1. atomic F adsorbed on bare IrO2(110), coverage 0.83 per nm²: RPBE (remark: the same calculation in r2SCAN+rVV10 missed its lab check; the thin slab distorts) adsorption energy E<sub>ads</sub> (negative = exothermic) -3.89 eV, binding energy relative to ½ F<sub>2</sub> (negative = more stable than ½ F<sub>2</sub>) -2.91 eV
2. Ti(NMe2)4 adsorbed on fluorinated monoclinic ZrO2(-111), with 18.0 F per nm², coverage 0.75 per nm², intact: r2SCAN+rVV10 (remark: not checked against measurements; the surface is metastable, as it has a lower form; a bond of the surface opens) adsorption energy E<sub>ads</sub> (negative = exothermic) -1.25 eV
3. ZrCl4 adsorbed on bare hexagonal La2O3(0001), coverage 0.83 per nm², intact: HSE06-D3//r2SCAN+rVV10 (remark: not checked against measurements) adsorption energy E<sub>ads</sub> (negative = exothermic) -3.39 eV
4. NH<sub>3</sub> on the α-cristobalite SiO<sub>2</sub>(101) facet with 4.9 Si–H bonds per nm², molecular adsorption, coverage 0.61 nm⁻²: HSE06-D3//r2SCAN+rVV10 (remark: not checked against measurements) adsorption energy E<sub>ads</sub> (negative = exothermic) -0.22 eV
5. CO(ads) on surface-fluorinated wurtzite-structure ZnO(10-10) with 11.9 F per 100 Å², molecular adsorption, coverage 0.75 nm⁻²: r2SCAN+rVV10 (remark: not checked against measurements; the surface is metastable, as it has a lower form; a bond of the surface opens) adsorption energy E<sub>ads</sub> (negative = exothermic) -0.43 eV
6. AlCl* on Ni(111): r2SCAN+rVV10//rev-vdW-DF2 (remark: the same calculation in rev-vdW-DF2 missed its lab check) E<sub>ads</sub> (negative if bound) -3.30 eV, E<sub>f</sub> [reference phases: Al(s), HCl(g), H<sub>2</sub>(g)] -2.53 eV
7. GeH4 adsorbed on Mo(110), with half a layer of O in threefold hollows (2×1), coverage 0.89 per nm², intact: vdW-DF2 (remark: not checked against measurements; at best metastable, as a reacted form is lower in r2SCAN+rVV10) adsorption energy E<sub>ads</sub> (negative = exothermic) -0.27 eV
8. Ru(Me-amd)2(CO)2 adsorbed on Ru(0001) precovered with 5.0 O per nm², 1.59 nm² cell, Me-amd: N,N'-dimethylacetamidinate: RPBE//rev-vdW-DF2 (remark: the same calculation in rev-vdW-DF2 missed its lab check on clean surfaces) E<sub>ads</sub> (negative if bound) 0.60 eV, shift in adsorption energy vs. the clean surface (positive if weaker) 0.77 eV
9. adsorbed CH<sub>4</sub> on unpassivated Si(100) with a p(2×2) buckled-dimer reconstruction, molecular adsorption, coverage 0.85 nm⁻²: r2SCAN+rVV10 (remark: this method missed its lab check) adsorption energy E<sub>ads</sub> (negative = exothermic) -0.18 eV
10. ZrCl<sub>4</sub> on the bare (110) surface of rutile SnO<sub>2</sub>, molecular adsorption, coverage 0.78 nm⁻²: rev-vdW-DF2//r2SCAN+rVV10 (remark: not checked against measurements; partly dissociated, with a bond stretched by over 18%; depends on the slab's thickness; at best metastable, as a reacted form is lower in r2SCAN+rVV10) adsorption energy E<sub>ads</sub> (negative = exothermic) -2.73 eV
11. H2O adsorbed on bare tetragonal W2N(001), of the β-Mo2N type, coverage 0.68 per nm², intact: rev-vdW-DF2 (remark: the same calculation in r2SCAN+rVV10 missed its lab check; the surface is metastable, as it has a lower form) adsorption energy E<sub>ads</sub> (negative = exothermic) -0.93 eV
12. CF<sub>4</sub> on OH-terminated 4H-SiC(0001), all top-layer Si dangling bonds capped by OH, molecular adsorption, coverage 1.02 nm⁻²: rev-vdW-DF2//r2SCAN+rVV10 (remark: not checked against measurements; an idealized termination) adsorption energy E<sub>ads</sub> (negative = exothermic) -0.16 eV